HSE06 on r²SCAN geometries gives InGaZnO4 (R3m) with Tl on 25% of the Zn sites (3.1×10²¹ cm⁻³) (crystal with Ga and Zn in separate layers, periodic array of neutral dopants, at the undoped r2SCAN lattice, no spin-orbit coupling) (remark: not checked against measurements; its carriers are neither clearly free nor bound; the conduction band edge is ill-defined) a doping-induced shift of the lowest sublevel of the split conduction band edge (majority spin) of -1.113 eV, a spectral weight carried by the lowest component of the split majority-spin conduction band edge of 77 %, a doping-induced shift of the second-lowest majority-spin CBM sublevel of 1.731 eV and a SW of the second-lowest conduction-band-edge sublevel, majority spin of 21 %.
TASK on r²SCAN geometries gives 3C-SiC (F-43m) with S on 6.25% of the Si sites (3.0×10²¹ cm⁻³) (periodic array of neutral dopants, at the undoped r2SCAN lattice, site symmetry 3m, no spin-orbit coupling) (remark: not checked against measurements; another form is close in energy, and other methods may prefer it; the conduction band edge is ill-defined) a shift with doping of the lowest-lying state of the split conduction band minimum (CBM) of -1.914 eV, a spectral weight of the lowest sublevel of the split CBM of 8 %, a doping-induced shift of the second-lowest level of the split conduction band edge of -1.129 eV, a spectral weight of the second-lowest level of the split conduction band edge of 7 %, a doping-induced shift of the third-lowest CBM sublevel of 0.095 eV and a SW of the third-lowest conduction-band-edge sublevel of 65 %.
LAK on r²SCAN+rVV10 geometries gives 2H-MoTe2 (P63/mmc) substitutionally doped with silicon to 5.4×10²⁰ cm⁻³ (2.08% of the tellurium sites) (bulk layered crystal, periodic array of neutral dopants, at the undoped r2SCAN+rVV10 lattice, no spin-orbit coupling) (remark: not checked against measurements) a shift with doping of the lowest-lying state of the split conduction band minimum (CBM) of -0.006 eV, a spectral weight of the lowest sublevel of the split CBM of 84 %, a doping-induced shift of the second-lowest level of the split conduction band edge of 0.060 eV and a spectral weight of the second-lowest level of the split conduction band edge of 8 %.
HSE06 on r²SCAN geometries gives Cd-site-doped CdTe (F-43m) with 9.0×10²⁰ In atoms per cm³ (6.25% of that sublattice) (periodic array of neutral dopants, at the undoped r2SCAN+rVV10 lattice, no spin-orbit coupling) (remark: not checked against measurements; its carriers are neither clearly free nor bound; the conduction band edge is ill-defined) a doping-induced shift of the lowest sublevel of the split conduction band edge (majority spin) of -0.403 eV, a spectral weight carried by the lowest component of the split majority-spin conduction band edge of 77 %, a doping-induced shift of the second-lowest majority-spin CBM sublevel of 0.738 eV and a SW of the second-lowest conduction-band-edge sublevel, majority spin of 22 %.
r2SCAN gives Cd-substituted 4H-SiC (P63mc, 6.25% of C atoms replaced, dopant density 3.0×10²¹ cm⁻³) (periodic array of neutral dopants, site beside 4 Si (hexagonal), at the undoped r2SCAN lattice, site symmetry 3m, no spin-orbit coupling) (remark: not checked against measurements; the structure may be peculiar to so small a cell; another form is close in energy, and other methods may prefer it; the conduction band edge is ill-defined) a shift with doping of the lowest-lying state of the split conduction band minimum (CBM) of -2.379 eV, a spectral weight of the lowest sublevel of the split CBM of 14 %, a doping-induced shift of the second-lowest level of the split conduction band edge of 0.345 eV, a spectral weight of the second-lowest level of the split conduction band edge of 50 %, a doping-induced shift of the third-lowest CBM sublevel of 0.427 eV and a SW of the third-lowest conduction-band-edge sublevel of 19 %.
LAK on r²SCAN geometries predicts that MgZnO2 (Pmc2₁) with 12.5% Hf substitution for Mg (2.6×10²¹ cm⁻³) (ordered alloy, periodic array of neutral dopants, at the undoped r2SCAN lattice, site symmetry m, no spin-orbit coupling) (remark: not checked against measurements; the host is distorted throughout the cell; the conduction band edge is ill-defined) has a shift with doping of the lowest-lying state of the split conduction band minimum (CBM) of -0.718 eV, a spectral weight of the lowest sublevel of the split CBM of 75 %, a doping-induced shift of the second-lowest level of the split conduction band edge of 1.416 eV and a spectral weight of the second-lowest level of the split conduction band edge of 20 %.
TASK on r²SCAN+rVV10 geometries predicts that 2H-WSe2 (P63/mmc) substitutionally doped with manganese to 6.7×10²⁰ cm⁻³ (4.17% of the tungsten sites) (bulk layered crystal, periodic array of neutral dopants, at the undoped r2SCAN+rVV10 lattice, site symmetry mm2, no spin-orbit coupling) (remark: not checked against measurements; another form is close in energy, and other methods may prefer it) has a doping-induced shift of the lowest sublevel of the split conduction band edge (majority spin) of 0.012 eV, a spectral weight carried by the lowest component of the split majority-spin conduction band edge of 42 %, a doping-induced shift of the second-lowest majority-spin CBM sublevel of 0.094 eV, a SW of the second-lowest conduction-band-edge sublevel, majority spin of 28 %, a majority-spin doping-induced shift of the third-lowest split conduction band edge level of 0.245 eV and a spectral weight of level 3 (third-lowest in energy) of the split conduction band edge, majority spin of 17 %.
TASK on r²SCAN geometries gives Zn2SnO4 (P4122) with W on 6.25% of the Zn sites (1.5×10²¹ cm⁻³) (periodic array of neutral dopants, site beside 6 O, at the undoped r2SCAN lattice, site symmetry 2, no spin-orbit coupling) (remark: not checked against measurements) a doping-induced shift of the lowest sublevel of the split conduction band edge (majority spin) of -0.484 eV, a spectral weight carried by the lowest component of the split majority-spin conduction band edge of 14 %, a doping-induced shift of the second-lowest majority-spin CBM sublevel of -0.075 eV and a SW of the second-lowest conduction-band-edge sublevel, majority spin of 84 %.
HSE06 on r²SCAN geometries gives S-doped 3C-SiC (F-43m) with 3.12% of the C sites substituted (1.5×10²¹ cm⁻³) (periodic array of neutral dopants, at the undoped r2SCAN lattice, no spin-orbit coupling) (remark: not checked against measurements) a shift with doping of the lowest-lying state of the split conduction band minimum (CBM) of -0.678 eV, a spectral weight of the lowest sublevel of the split CBM of 33 %, a doping-induced shift of the second-lowest level of the split conduction band edge of -0.033 eV and a spectral weight of the second-lowest level of the split conduction band edge of 66 %.
TASK on r²SCAN geometries gives R3m InGaZnO4 with 11.1% of the In atoms replaced by Pb (1.4×10²¹ cm⁻³) (crystal with Ga and Zn in separate layers, periodic array of neutral dopants, at the undoped r2SCAN lattice, no spin-orbit coupling) (remark: not checked against measurements; the conduction band edge is ill-defined) a ΔE on doping of the lowest split CBM level (minority spin) of -0.871 eV, a spectral weight carried by the lowest level split from the bottom of the conduction band, for minority spin of 52 %, a doping-induced conduction-band-edge shift ΔEc for the second-lowest split component (minority spin) of 0.686 eV and a share of the conduction-band-edge spectral weight in its second-lowest split component (minority spin) of 47 %.
r2SCAN gives Se-doped Si (Fd-3m, 3.12 at.% substitutional Se, 1.5×10²¹ cm⁻³) (periodic array of neutral dopants, at the undoped r2SCAN lattice, no spin-orbit coupling) (remark: not checked against measurements; its carriers are neither clearly free nor bound; the conduction band edge is ill-defined) a shift with doping of the lowest-lying state of the split conduction band minimum (CBM) of -0.349 eV, a spectral weight of the lowest sublevel of the split CBM of 62 %, a doping-induced shift of the second-lowest level of the split conduction band edge of 0.227 eV and a spectral weight of the second-lowest level of the split conduction band edge of 33 %.
LAK on r²SCAN geometries predicts that ZnO (P63mc) with Bi on 1.39% of the Zn sites (5.9×10²⁰ cm⁻³) (periodic array of neutral dopants, at the undoped r2SCAN lattice, no spin-orbit coupling) (remark: not checked against measurements) has a shift with doping of the lowest-lying state of the split conduction band minimum (CBM) of -1.678 eV, a spectral weight of the lowest sublevel of the split CBM of 11 %, a doping-induced shift of the second-lowest level of the split conduction band edge of 0.175 eV and a spectral weight of the second-lowest level of the split conduction band edge of 86 %.
LAK on r²SCAN geometries predicts that In-site-doped InSb (F-43m) with 4.5×10²⁰ Pb atoms per cm³ (3.12% of that sublattice) (periodic array of neutral dopants, at the undoped r2SCAN+rVV10 lattice, no spin-orbit coupling) (remark: not checked against measurements; its carriers are neither clearly free nor bound; the conduction band edge is ill-defined) has a doping-induced shift of the lowest sublevel of the split conduction band edge (majority spin) of -0.338 eV, a spectral weight carried by the lowest component of the split majority-spin conduction band edge of 52 %, a doping-induced shift of the second-lowest majority-spin CBM sublevel of 0.180 eV and a SW of the second-lowest conduction-band-edge sublevel, majority spin of 45 %.
TASK on r²SCAN+rVV10 geometries gives 2H-WS2 (P63/mmc) with Cl on 1.56% of the S sites (5.7×10²⁰ cm⁻³) (bulk layered crystal, periodic array of neutral dopants, at the undoped r2SCAN+rVV10 lattice, site symmetry m, no spin-orbit coupling) (remark: not checked against measurements; another form is close in energy, and other methods may prefer it) a doping-induced shift of the lowest sublevel of the split conduction band edge (majority spin) of -0.047 eV, a spectral weight carried by the lowest component of the split majority-spin conduction band edge of 70 %, a doping-induced shift of the second-lowest majority-spin CBM sublevel of 0.041 eV and a SW of the second-lowest conduction-band-edge sublevel, majority spin of 18 %.
LAK on r²SCAN geometries predicts that R3m InGaZnO4 with 25% of the Ga atoms replaced by Pb (3.1×10²¹ cm⁻³) (crystal with Ga and Zn in separate layers, periodic array of neutral dopants, at the undoped r2SCAN lattice, no spin-orbit coupling) (remark: not checked against measurements; its carriers are neither clearly free nor bound; the conduction band edge is ill-defined) has a doping-induced shift of the lowest sublevel of the split conduction band edge (majority spin) of -1.212 eV, a spectral weight carried by the lowest component of the split majority-spin conduction band edge of 69 %, a doping-induced shift of the second-lowest majority-spin CBM sublevel of 1.352 eV and a SW of the second-lowest conduction-band-edge sublevel, majority spin of 28 %.
TASK on r²SCAN geometries gives Si-doped AlN (P63mc, 6.25% of Al sites substituted, 3.0×10²¹ cm⁻³) (periodic array of neutral dopants, at the undoped r2SCAN lattice, site symmetry 3m, no spin-orbit coupling) (remark: not checked against measurements; another form is close in energy, and other methods may prefer it; its carriers are neither clearly free nor bound; the conduction band edge is ill-defined) a shift with doping of the lowest-lying state of the split conduction band minimum (CBM) of -0.985 eV, a spectral weight of the lowest sublevel of the split CBM of 32 %, a doping-induced shift of the second-lowest level of the split conduction band edge of 0.113 eV and a spectral weight of the second-lowest level of the split conduction band edge of 61 %.